DFT results

At the optB88-vdW//rev-vdW-DF2 level, splitting of chemisorbed HCl into chlorine and hydrogen adatoms on Mo(110) pre-covered by chlorine at 5.3 atoms/nm² (surface cell area 1.12 nm²) (remark: not checked against measurements; an adsorbed state may be short-lived; the layer rearranges into a higher form than its reference, and a lower one may exist) shows an energy change of the surface reaction, each species adsorbed on its own of -1.86 eV.
At the optB88-vdW//rev-vdW-DF2 level, the reaction Al(Me-amd)* → Al* + Me-amd* on Ru(0001) (Me-amd: N,N'-dimethylacetamidinate) (remark: this method puts whole depositions too far uphill) shows an energy change of the surface reaction, each species adsorbed on its own of 0.23 eV.